TiCu2 (No. 63) was studied in r²SCAN, where its mean Ti Bader volume equals 10.5 Å3 and its mean Cu Bader volume equals 14.4 Å3.
Within r²SCAN, La2IrAgIn (No. 11) is found to have a mean La Bader volume of 24.5 Å3, a mean Ir Bader volume of 26.7 Å3, a mean Ag Bader volume of 30.9 Å3 and a mean In Bader volume of 25.5 Å3.